DFT results

perovskite potassium magnesium fluoride (Pm$\bar{3}$m, no. 221), neutral v$_{F}$ center, pure-element reservoirs, 40-atom supercell; AM05 (remark: doubtful: it includes the strain energy of another functional's geometry); formation enthalpy: 7.4 eV
Sc$_3$YB$_8$ (P6/mmm, no. 191), neutral v$_{B}$ center (site 2 of 2), pure-element reservoirs, 24-atom supercell; rSCAN (remark: doubtful: it includes the strain energy of another functional's geometry); formation enthalpy: 2.8 eV